Computed values

1. BiF5 (I4/m), (110) surface, ending in F over F and BiF, from the bulk band edges: r2SCAN+rVV10 E<sub>vac</sub> − E<sub>CBM</sub> 8.3 eV
2. Sr<sub>3</sub>Cu<sub>2</sub>O<sub>5</sub> (Immm), (110) face, Sr<sub>3</sub>Cu<sub>2</sub>O<sub>3</sub>-terminated, with 2 O beneath, from the bulk band edges: DFT-HSE06 E<sub>vac</sub> − E<sub>CBM</sub> 1.7 eV
3. Tl<sub>2</sub>CO<sub>3</sub> (C2/m), (001) face, O-terminated, with Tl beneath, from the bulk band edges: r2SCAN+rVV10 E<sub>vac</sub> − E<sub>CBM</sub> 2.9 eV
4. Y<sub>2</sub>(CO<sub>3</sub>)<sub>2</sub>(C<sub>2</sub>O<sub>4</sub>)·2H<sub>2</sub>O (Cmcm), (010) face, terminated by a half layer of O, with C beneath, from the bulk band edges: DFT-HSE06 E<sub>vac</sub> − E<sub>CBM</sub> 3.9 eV
5. CsHg<sub>5</sub>Cl<sub>11</sub> (C2/m), (110) face, terminated by Cl (out of HgCl), with Hg beneath, from the bulk band edges: DFT-HSE06 E<sub>vac</sub> − E<sub>CBM</sub> 4.4 eV
6. CsHSi2O5 (Pnma), (011) surface, ending in half a plane of H over O, from the bulk band edges: DFT-HSE06 E<sub>vac</sub> − E<sub>CBM</sub> 0.6 eV
7. scheelite-type SrMoO4 (I41/a), (112) surface, ending in O over O, from the bulk band edges: DFT-HSE06 E<sub>vac</sub> − E<sub>CBM</sub> 3.1 eV
8. AsO<sub>2</sub> (Pnma), (100) face, terminated by O (out of 3 O), with As, 2 O (out of 3 O) and As beneath, from the bulk band edges: DFT-HSE06 E<sub>vac</sub> − E<sub>CBM</sub> 4.5 eV
9. Cs2Ni(NO3)4 (P-1), (001) surface, ending in CsO over O, from the bulk band edges: r2SCAN+U E<sub>vac</sub> − E<sub>CBM</sub> 2.4 eV
10. ordered inverse spinel MgGa<sub>2</sub>O<sub>4</sub> (P4<sub>1</sub>22), (110) face, terminated by a half layer of Ga, with MgGaO<sub>4</sub> and Ga beneath, from the bulk band edges: DFT-HSE06 E<sub>vac</sub> − E<sub>CBM</sub> 2.8 eV
11. CaLaPS (R3m), (10-17) face, terminated by a half layer of S, with La beneath, from the bulk band edges: DFT-HSE06 E<sub>vac</sub> − E<sub>CBM</sub> 3.2 eV
12. monoclinic Na2 O10 Te2 U1 (C2/m), (001)-oriented surface, top layer O, then Te, from the bulk band edges: DFT-r2SCAN E<sub>vac</sub> − E<sub>CBM</sub> 4.3 eV
13. Pb<sub>6</sub>CdTeO<sub>10</sub> (C222<sub>1</sub>), (110) face, Pb-terminated, with a half layer of Pb<sub>2</sub>O<sub>2</sub> and O beneath, from the bulk band edges: DFT-HSE06 E<sub>vac</sub> − E<sub>CBM</sub> 2.5 eV
14. C<sub>7</sub>H<sub>12</sub>Li<sub>2</sub>O<sub>11</sub>S (P-1), (001) face, terminated by 2 H, with a half layer of H and 2 O beneath, from the bulk band edges: DFT-HSE06 E<sub>vac</sub> − E<sub>CBM</sub> 1.7 eV
15. NaNdO<sub>2</sub> (I4<sub>1</sub>/amd), (100) face, NaNdO<sub>2</sub>-terminated, with NaNdO<sub>2</sub> beneath, from the bulk band edges: DFT-r2SCAN (remark: 4f levels left out) E<sub>vac</sub> − E<sub>CBM</sub> 0.5 eV
16. Sr<sub>2</sub>PbO<sub>4</sub> (Pbam), (010) face, O-terminated, with Sr beneath, from the bulk band edges: DFT-HSE06 E<sub>vac</sub> − E<sub>CBM</sub> 2.5 eV